We ran r2SCAN+rVV10 on the polar Pca2₁ phase of ZrO2 with 18.8 cat.% Bi and compensating vacancies on 4.69% of O sites (cell and ions relaxed to zero stress, single Zr26Bi6O61 SQS cell, single-domain state, 1 along the long axis, 3 along P measured from the fluorite phase) (remark: not checked against measurements; a more distorted form of the stress-free polar phase is lower) and found that its piezoelectric strain coefficient d33,f of a laterally clamped film, along c is -4.87 pm/V.
We ran DFT-LDA on polar orthorhombic (Pca21) ZrO2 with N on 3.12% of the anion sites and compensating vacancies on 1.56% of the O sites ((111) film at 0% biaxial strain, Zr32O61N2 cell, single domain, axis 1 the long one and 3 along the polarization as counted from fluorite) (remark: not checked against measurements) and found that its effective piezoelectric coefficient d33,f of a clamped film along the film normal is -1.29 pm/V.
We ran r²SCAN on HfO2, polar orthorhombic phase (Pca21) (biaxially strained (-1%) (111) film, monodomain state, direction 1 the long axis and direction 3 the polar axis, with P measured from fluorite) (remark: not checked against measurements) and found that its effective piezoelectric coefficient d33,f of a clamped film along the film normal is -2.30 pm/V.
We ran GGA-PBEsol on Ce-alloyed polar Pca2₁ Hf0.5Zr0.5O2 with Ce on 6.25% of cation sites (single-domain (111) epitaxial film at +1% in-plane biaxial strain, single Hf15Zr15Ce2O64 SQS, 1 ∥ long axis, 3 ∥ polarization defined relative to the fluorite phase) (remark: not checked against measurements) and found that its effective piezoelectric coefficient d33,f of a clamped film along the film normal is -2.01 pm/V.
When polar orthorhombic (Pca21) ZrO2 with Y on 6.25% of the cation sites and compensating vacancies on 1.56% of the O sites ((001) film at -3% biaxial strain, one quasi-random Zr30Y2O63 cell, single domain, axis 1 the long one and 3 along the polarization as counted from fluorite) is calculated with r2SCAN+rVV10 (remark: not checked against measurements; functionals disagree widely), the effective piezoelectric coefficient d33,f of a clamped film along the film normal is -1.58 pm/V.
We ran DFT-LDA on AlN (wurtzite), Lu content 16.7% of cation sites ((0001)-oriented film at -3% biaxial strain, single Al40Lu8N48 special quasirandom structure, monodomain) (remark: the same calculation in r2SCAN+rVV10 missed its lab check) and found that its effective piezoelectric coefficient d33,f of a clamped film along the film normal is 3.45 pm/V.
We ran r2SCAN+rVV10 on ZrO2, polar orthorhombic phase (Pca21) (biaxially strained (+3%) (111) film, monodomain state, direction 1 the long axis and direction 3 the polar axis, with P measured from fluorite) (remark: not checked against measurements) and found that its effective piezoelectric coefficient d33,f of a clamped film along the film normal is 0.80 pm/V.
We ran r²SCAN on Al0.75Sc0.25N (wurtzite), Y content 16.7% of cation sites ((0001)-oriented film at +1% biaxial strain, single Al28Sc12Y8N48 special quasirandom structure, monodomain) (remark: the same calculation in r2SCAN+rVV10 missed its lab check) and found that its effective piezoelectric coefficient d33,f of a clamped film along the film normal is 14.96 pm/V.
We ran GGA-PBEsol on w-Al0.75Sc0.25N with 6.25% O on the anion sublattice and 2.08% compensating vacancies on the cation sublattice ((0001)-oriented film at -2% biaxial strain, single Al35Sc12N45O3 special quasirandom structure, monodomain) (remark: the same calculation in r2SCAN+rVV10 missed its lab check) and found that its effective piezoelectric coefficient d33,f of a clamped film along the film normal is 5.92 pm/V.
When GaN (wurtzite), Sc content 25% of cation sites ((0001)-oriented film at +1% biaxial strain, single Ga36Sc12N48 special quasirandom structure, monodomain) is calculated with r2SCAN+rVV10 (remark: this method missed its lab check), the effective piezoelectric coefficient d33,f of a clamped film along the film normal is 7.29 pm/V.
We ran r²SCAN on the polar Pca2₁ phase of Hf0.5Zr0.5O2 with 12.5 cat.% Sb and compensating vacancies on 3.12% of O sites (cell and ions relaxed to zero stress, single Hf14Zr14Sb4O62 SQS cell, single-domain state, 1 along the long axis, 3 along P measured from the fluorite phase) (remark: not checked against measurements; functionals disagree widely) and found that its piezoelectric strain coefficient d33,f of a laterally clamped film, along c is -18.63 pm/V.
We ran r2SCAN+rVV10 on GaN (wurtzite), B content 4.17% of cation sites ((0001)-oriented film at +3% biaxial strain, single Ga46B2N48 special quasirandom structure, monodomain) (remark: this method missed its lab check) and found that its effective piezoelectric coefficient d33,f of a clamped film along the film normal is 3.18 pm/V.
We ran DFT-LDA on the polar Pca2₁ phase of ZrO2 with 6.25 cat.% Ga and compensating vacancies on 1.56% of O sites (single-domain (001) epitaxial film at -1% in-plane biaxial strain, single Zr30Ga2O63 SQS, 1 ∥ long axis, 3 ∥ polarization defined relative to the fluorite phase) (remark: not checked against measurements) and found that its effective piezoelectric coefficient d33,f of a clamped film along the film normal is -2.53 pm/V.
When the polar Pca2₁ phase of Hf0.5Zr0.5O2 with 6.25 cat.% Ca and compensating vacancies on 3.12% of O sites (single-domain (001) epitaxial film at 0% in-plane biaxial strain, single Hf15Zr15Ca2O62 SQS, 1 ∥ long axis, 3 ∥ polarization defined relative to the fluorite phase) is calculated with DFT-LDA (remark: not checked against measurements), the effective piezoelectric coefficient d33,f of a clamped film along the film normal is -3.44 pm/V.
We ran GGA-PBEsol on Hf0.5Zr0.5O2, polar orthorhombic phase (Pca21) (single-domain (011) epitaxial film at +2% in-plane biaxial strain, single Hf16Zr16O64 SQS, 1 ∥ long axis, 3 ∥ polarization defined relative to the fluorite phase) (remark: not checked against measurements) and found that its effective piezoelectric coefficient d33,f of a clamped film along the film normal is -3.00 pm/V.
We ran r²SCAN on wurtzite GaN with Zn on 16.7% of the cation sites and Hf on 16.7% of the cation sites ((0001) film at -2% biaxial strain, one quasi-random Ga32Zn8Hf8N48 cell, single domain) (remark: the same calculation in r2SCAN+rVV10 missed its lab check) and found that its effective piezoelectric coefficient d33,f of a clamped film along the film normal is 2.68 pm/V.